First-principles data

1. cubic ruthenium monosilicide (RuSi) (Pm-3m), under a constant hydrostatic tension of 2 GPa, in tension along [111], other stresses relaxed, stress and strain counted from the hydrostatic state: r2SCAN (remark: past the first instability in r2SCAN) strain enthalpy at 22.5% tensile strain 238.1 meV per atom, strain enthalpy at 25% tensile strain 273.1 meV per atom, strain enthalpy at 27.5% tensile strain 307.4 meV per atom, strain enthalpy at 30% tensile strain 341.1 meV per atom, strain enthalpy at 32.5% tensile strain 374.1 meV per atom
2. cubic silicon carbide (SiC) (F-43m), under a constant hydrostatic pressure of 8 GPa, in tension along [100], other stresses relaxed, stress and strain counted from the hydrostatic state: r2SCAN strain enthalpy at 15% tensile strain 268.0 meV per atom, strain enthalpy at 17.5% tensile strain 364.7 meV per atom, strain enthalpy at 20% tensile strain 474.9 meV per atom, strain enthalpy at 22.5% tensile strain 597.9 meV per atom, strain enthalpy at 25% tensile strain 732.4 meV per atom, strain enthalpy at 27.5% tensile strain 877.3 meV per atom
3. cubic boron arsenide (BAs) (F-43m), under a constant hydrostatic tension of 2 GPa, in tension along [111], other stresses relaxed, stress and strain counted from the hydrostatic state: r2SCAN strain enthalpy at 1% tensile strain 1.4 meV per atom, strain enthalpy at 2.5% tensile strain 8.5 meV per atom, strain enthalpy at 5% tensile strain 32.4 meV per atom, strain enthalpy at 7.5% tensile strain 69.0 meV per atom, strain enthalpy at 10% tensile strain 115.3 meV per atom, strain enthalpy at 12.5% tensile strain 168.1 meV per atom